First-principles data

DFT (PBEsol) predicts that BaSrNF (space group R3m, no. 160) (remark: doubtful) has a mean electron mass of 0.33 m_e.
BEEF-vdW predicts that Na$_{2}$HgBrCl$_{3}$ (space group Amm2, no. 38) has a highest zone-centre vibration of the computed cell of 226.7 cm⁻¹ and an energy of mixing from Na2HgBr4 and Na2HgCl4 in the Cmmm structure of -8.507 meV/atom.
r2SCAN meta-GGA predicts that CaMg$_{5}$P$_{4}$ (space group P$\bar{3}$m1, no. 164) has a volume of 20.5 Å³/atom.
MS2 gives BaSrAuAs (space group F$\bar{4}$3m, no. 216) a mean electron mass of 0.14 m_e.
r2SCAN meta-GGA gives AgAlSiSe$_{4}$ (space group I$\bar{4}$, no. 82) (+2% strain along [001], no Poisson relaxation) (remark: without LO-TO splitting) a top optical phonon of 411 cm-1.
r2SCAN meta-GGA gives ScInGa2N4 (space group P3m1) a lowest optical phonon at the zone centre (negative if imaginary) of 79.42 cm⁻¹, a mean lattice thermal conductivity at 300 K of 48.97 W/(m K), a lattice thermal conductivity across the c axis at 300 K of 60.30 W/(m K), a lattice thermal conductivity along the c axis at 300 K of 26.30 W/(m K) and a mean lattice thermal conductivity at 300 K with a single isotope of each element of 50.76 W/(m K).
GW (G0W0 from PBEsol) gives V$_{4}$Mo (space group R$\bar{3}$m, no. 166) a density of states within about 0.2 eV of the Fermi level of 1.385 states/eV per atom.
PET-MAD-S 1.6 (machine-learned potential) predicts that AgCuTl$_{2}$S$_{4}$ (space group I$\bar{4}$2m, no. 121) (under biaxial strain of +1.2% in the (001) plane) has an energy relative to the unstrained cell of 1.023 meV/atom and a mean in-plane stress, positive in tension of 0.575 GPa.
DFT (PBEsol) gives Sr$_{4}$ZrPb$_{3}$O$_{12}$ (space group P$\bar{1}$, no. 2) a static permittivity of 25.3.
r2SCAN+SOC gives Nb$_{4}$Pt (space group Fmmm, no. 69) a volume of 17.4 Å³/atom.
HSEsol predicts that BiAlO$_{3}$ (space group Cm, no. 8) has a calculated band gap of 3.19 eV.
optB88-vdW gives Zn$_{3}$Al (space group C2/m, no. 12) (under biaxial strain of +2% in the (010) plane) (remark: doubtful: the k-mesh, or the interpolation on it, may be too coarse) a volume of 15.4 Å³/atom.
HSE06+D3 predicts that ordered Zn$_{0.25}$Cd$_{0.75}$At$_{2}$ (space group P$\bar{3}$m1, no. 164) has a density of 7.436 g/cm³, a mean distance to the nearest neighbour of 3.015 Å, a lattice constant a of 8.652 Å, a lattice constant c of 7.173 Å, a mean distance from Cd to its 6 nearest neighbours of 3.078 Å and a mean distance from Zn to its 6 nearest neighbours of 2.971 Å.
r2SCAN meta-GGA gives NaAg$_{2}$ScCl$_{6}$ (space group R$\bar{3}$, no. 148) (+1% strain applied along the [1$\bar{1}$00] axis) a lattice constant a of 6.888 Å, a lattice constant c of 17.66 Å, a density of 3.432 g/cm³, a mean distance to the nearest neighbour of 2.551 Å, a shortest distance from Sc to its first shell of neighbours of 2.497 Å and a longest distance from Sc to its first shell of neighbours of 2.500 Å.
HLE17 predicts that MgCdSeS (space group Pmm2) (-1.5% biaxial strain in the (001) plane) has a calculated smallest direct gap of 1.712 eV.
HSE06 hybrid DFT predicts that Sc$_{3}$AlSi$_{2}$ (space group Immm, no. 71) has a volume of 18.7 Å³/atom.
r2SCAN meta-GGA gives Mg$_{7}$Se$_{2}$Te$_{5}$ (space group R3m, no. 160) a hole mass (harmonic mean over directions) of 0.620 m_e.
HSE06 hybrid DFT gives RbKCaPbO4 (space group P2/m) (remark: doubtful: it includes the strain energy of another functional's geometry) an energy of mixing from K2CaPbO4 and Rb2CaPbO4 in the P2/m structure of 16.14 meV/atom.
DFT-LDA gives LaCu$_{2}$GeSi (space group I4mm, no. 107) a density of states within about 0.2 eV of the Fermi level of 0.265 states/eV per atom.
HISS gives RbKS$_{5}$ (space group Cm, no. 8) (3 GPa) a calculated smallest direct gap of 2.793 eV.
PET-OMAD-S (machine-learned potential) gives CsGaSe$_{2}$ (space group C2/c, no. 15) a bulk modulus of 13 GPa.
HSE06 hybrid DFT predicts that Pd$_{3}$AgCu$_{2}$ (space group P4/mmm, no. 123) has an energy of formation of -0.18 eV/atom.
DFT (PBEsol) gives Sr$_{2}$Au$_{4}$ZnAgAl$_{4}$ (space group C2/m, no. 12) (1 GPa) a density of states within about 0.4 eV of the Fermi level of 0.340 states/eV per atom.
PET-MAD-S 1.6+D3(BJ) (machine-learned potential) predicts that CsRbCd$_{2}$P$_{2}$ (space group P4mm, no. 99) (under biaxial strain of -1.6% in the (001) plane) has an energy relative to the unstrained cell of 2.760 meV/atom and a mean in-plane stress, positive in tension of -1.029 GPa.
MS-B86bl gives V$_{3}$ZnCu (space group I4mm, no. 107) a density of states within about 0.2 eV of the Fermi level of 0.681 states/eV per atom.
HSE06 hybrid DFT gives CaNiO2 (space group Cmcm) a net moment of 0.00 μB/atom.
DFT-LDA gives rock salt SnSe (space group Fm$\bar{3}$m, no. 225) (-3% strain applied along the [111] axis) a lowest optical phonon at the zone centre (negative if imaginary) of 41.34 cm⁻¹.
r2SCAN meta-GGA predicts that HfZr$_{2}$Pt$_{3}$Ni$_{3}$Zn$_{3}$ (space group Imm2, no. 44) (remark: doubtful: the cell and its end members may not have kept one structure) has an energy of mixing from HfPtNiZn and ZrPtNiZn in the F-43m structure of 0.035 meV/atom.
BEEF-vdW predicts that WNbS$_{2}$Se$_{2}$ (space group P$\bar{6}$m2, no. 187) (remark: without LO-TO splitting) has a top optical phonon of 398 cm-1.
HSE06+BSE predicts that GaHBr (space group Immm, no. 71) has a binding energy of the lowest direct exciton of 0.471 eV and an energy of the lowest bright exciton of 2.417 eV.
PET-OMat-S (machine-learned potential) gives epsilon1-Cu$_{3}$Ge (remark: without LO-TO splitting) a top optical phonon of 235 cm-1.
r2SCAN meta-GGA gives Sc$_{3}$Ti$_{3}$Ru$_{2}$Al$_{4}$ (space group I4/mmm, no. 139) a calculated band gap of 0.00 eV.